formula  symmetry  functional  computed smallest direct gap [eV]
Cd3S2Se  #36  EV93  1.680